Ag5TeS6 (C2/m) | DFT (r2SCAN) (remark: elastically unstable) | elastic constant C44: 5.0 GPa | elastic constant C55: 26.0 GPa | elastic constant C66: 9.6 GPa | elastic constant C15: 0.7 GPa | elastic constant C25: 7.6 GPa | elastic constant C35: 4.0 GPa
V₄GeC₂As (P-6m2) | DFT (r2SCAN) | ⟨V_Bader⟩(V): 8.8 Å3 | ⟨V_Bader⟩(Ge): 18.8 Å3 | ⟨V_Bader⟩(C): 11.1 Å3 | ⟨V_Bader⟩(As): 18.1 Å3
Ba₄PdBi (C2/c) | DFT (r2SCAN) | occupation n_5p per Ba atom: 6.0 | barium 5p band centre (filled states only, Fermi level at zero): -14.59 eV | occupation n_4d per Pd atom: 9.7 | palladium 4d band centre (filled states only, Fermi level at zero): -2.94 eV | occupation n_6s per Bi atom: 1.9 | bismuth 6s band centre (filled states only, Fermi level at zero): -10.49 eV
Pd3Pt5 (R-3m) | DFT (r2SCAN) | shear modulus: 65.6 GPa | E: 180 GPa | Poisson's ratio: 0.37 | theoretical density: 17.8 g cm⁻³ | bulk modulus (K): 235 GPa | universal anisotropy index (5G_V/GR + KV/KR − 6): 0.60
CrRhIr₃ (Cm) | DFT (r2SCAN) | computed E_gap with SO coupling: 0.00 eV
Ta₃AuN (Cmcm) | DFT (r2SCAN) | ħω_p (intraband, unscreened): 3.01 eV | minimum unscreened ħω_p over polarizations: 2.74 eV | energy of the lowest-lying plasmon: 17.24 eV | fraction of incident sunlight absorbed by an opaque specimen: 44 % | visible light transmission (VLT) through a 10 nm film: 21 % | hyperbolic bandwidth: 0.00 eV
MoCrB (Pmma) | DFT (r2SCAN) | Bader partial charge averaged over Mo sites: 0.56 e | Bader partial charge averaged over Cr sites: 0.50 e | Bader partial charge averaged over B sites: -1.07 e
GdMn₂Ge₂ (I4/mmm) | DFT (r2SCAN) | maximum ρλ over the transport axes: 36.7 ×10⁻¹⁶ Ω m²
Y₂Rh₂Ag (P4/mbm) | DFT (r2SCAN) | occupation n_4d per Y atom: 1.9 | yttrium 4d band centre (filled states only, Fermi level at zero): -2.55 eV | occupation n_4d per Rh atom: 8.5 | rhodium 4d band centre (filled states only, Fermi level at zero): -2.32 eV | occupation n_4d per Ag atom: 9.8 | silver 4d band centre (filled states only, Fermi level at zero): -5.03 eV
BaGeP (P21/m) | r²SCAN+rVV10 | reflection dip wavelength λ_dip: 450 nm | reflectivity at the dip: 24 %
Mg₄AgIn₅ (P4/mmm) | DFT (r2SCAN) | Bader partial charge averaged over Mg sites: 1.42 e | Bader partial charge averaged over Ag sites: -0.26 e | Bader partial charge averaged over In sites: -1.08 e
Y₃SnS₆ (Cmc2₁) | DFT (r2SCAN) | zz component of the Sn electric-field-gradient tensor in its principal axis system: 5.36 ×10²¹ V/m² | asymmetry parameter η of the Sn EFG tensor: 0.70